Computed values

CuCl(110), reaction Cu* + PEt3(g) → Cu(PEt3)* at a top Cu atom (originally bonded to 3 Cl), 1.60 nm² cell | rev-vdW-DF2//r2SCAN+rVV10 (remark: not checked against measurements; the whole slab distorted, so it may not be the real surface) | reaction energy of the ligand's uptake -1.62 eV
six-coordinated surface site of GaF$_3$(01-12), reaction Ga(acac)* + F* + Hacac(g) → Ga(acac)2* + HF(g) at a top Ga atom (originally bonded to 6 F), surface area of 2.01 nm² per cell | r2SCAN+rVV10 (remark: not checked against measurements; a state may be metastable) | reaction energy of the ligand's uptake -0.46 eV
ZrO$_2$(-111) (monoclinic, fluorinated surface, 18.0 F/nm²), reaction Zr(C2H5)* + F* + C2H6(g) → Zr(C2H5)2* + HF(g) at a top Zr atom (originally bonded to 6 F; already out on the surface, 6.4 Å from its lattice site), surface: rebuilt, cell area: 1.33 nm² | HSE06-D3(BJ)//r2SCAN+rVV10 (remark: not checked against measurements; includes a rearrangement of the surface; the surface has many rebuilt forms, and lower ones may exist; the surface is metastable, as it has a lower form) | reaction energy of the ligand's uptake 2.36 eV
BaF$_2$ (111) surface, reaction Ba(OCH3)* + F* + CH3OH(g) → Ba(OCH3)2* + HF(g) at a top Ba atom (originally bonded to 7 F), surface area of 1.48 nm² per cell | rev-vdW-DF2//r2SCAN+rVV10 (remark: not checked against measurements) | reaction energy of the ligand's uptake 0.85 eV